Computed values

bare monoclinic ZrO2(-111), surface Zr atom (bonded to 6 O, and to F of the adsorbate; 1.3 Å below the adsorbate-free surface's top heavy atom) beside reacted HF (split into F (on Zr) and H (on O)), coverage 0.75 per nm²
functional: HSE06 ΔSCF on r2SCAN+rVV10 geometries
remark: its lab check passed, but had no case like this; other products may be lower; less sure for a transition metal in a compound
binding energy offset of the zirconium 3d5/2 photoemission peak from the substrate's own peak: 0.14 eV

α-quartz SiO2(0001) with a geminal silanol density of 9.7 nm⁻², Zr atom (in C12H33N4Zr; bonded to 4 N, and to O of the surface) of reacted Zr(NEtMe)4 (turned into C12H33N4Zr (with H from the slab, on O)), 0.70 nm⁻² coverage
functional: HSE06 ΔSCF on r2SCAN+rVV10 geometries
remark: not checked against measurements; other products may be lower; less sure for a transition metal in a compound
core-level Zr 3d5/2 binding-energy shift (relative to Zr bonded to 4 N in gaseous Zr(NEtMe)4): 0.56 eV

hydroxylated (-111) face of monoclinic-phase HfO2 bearing 2.3 terminal and 2.3 bridging OH groups per square nanometer, Zr atom (bonded to 4 N, and to 2 O of the surface) of intact adsorbed Zr(NMe2)4, 0.76 nm⁻² coverage
functional: r2SCAN ΔSCF on r2SCAN+rVV10 geometries
remark: not checked against measurements; at best metastable, as a reacted form is lower; less sure for a transition metal in a compound
core-level Zr 3d5/2 binding-energy shift (relative to Zr bonded to 4 N in gaseous Zr(NMe2)4): 0.83 eV
initial-state part of the Zr 3d5/2 shift (relative to Zr bonded to 4 N in gaseous Zr(NMe2)4): 1.87 eV
final-state (screening) part of the Zr 3d5/2 shift (relative to Zr bonded to 4 N in gaseous Zr(NMe2)4): -1.04 eV

hydroxyl-covered (0001) face of alpha-Al2O3 bearing 15.3 bridged OH groups per square nanometre, Zr atom (bonded to 4 Cl, and to 3 O of the surface) of intact adsorbed ZrCl4, 0.73 nm⁻² coverage
functional: PBEsol ΔSCF on r2SCAN+rVV10 geometries
remark: not checked against measurements; less sure for a transition metal in a compound
Zr 3d5/2 BE shift from Zr with 4 bonded Cl neighbors in ZrCl4 vapor: -2.90 eV

(OH + H)/Si(100)-(2×1) (one pair per dimer, all OH on one side of the row), Zr atom (in C11H24N3Zr; bonded to 3 N and 5 C, and to O of the surface) of reacted ZrCp(NMe2)3 (turned into C11H24N3Zr (with H from the slab, on O)), 0.85 nm⁻² coverage
functional: PBEsol ΔSCF on r2SCAN+rVV10 geometries
remark: not checked against measurements; other products may be lower; less sure, as electrons probably drifted into a level that the hole pulls down; less sure for a transition metal in a compound
core-level Zr 3d5/2 binding-energy shift (relative to Zr bonded to 3 N and 5 C in gaseous ZrCp(NMe2)3): -0.10 eV

(0001) surface of β-Si3N4 with NH2 and NH coverages of 6.0 and 6.0 nm⁻², Zr atom (in C6H18N3Zr; bonded to 3 N, and to 2 N of the surface) of the adsorbed product of the step N-H* + Zr(NMe2)4 → N-Zr(NMe2)3* + HNMe2, 0.67 nm⁻² coverage
functional: HSE06 ΔSCF on r2SCAN+rVV10 geometries
remark: not checked against measurements; the product may have lower forms; less sure for a transition metal in a compound
core-level Zr 3d5/2 binding-energy shift (relative to Zr bonded to 4 N in gaseous Zr(NMe2)4): -1.04 eV